When TaNb₃O₈ (space group Cmmm) (uniaxially strained by -0.5% along [001]) is calculated with r2SCAN, the volume per atom is 11.8 Å³/atom.

We ran PBE on Hf₂Zr₅N₇ (space group C2/m) (-2.4% isotropic strain within the (010) plane) and found that its volume per atom is 11.7 Å³/atom.

We ran PBE on half-Heusler IrMnSb (space group F-43m) (+2.25% isotropic strain within the (111) plane) and found that its volume per atom is 19.9 Å³/atom.

When SnHgSeTe (space group Pmm2) (uniaxially strained by +4.5% along [010]) is calculated with PBE+SOC, the volume per atom is 30.4 Å³/atom.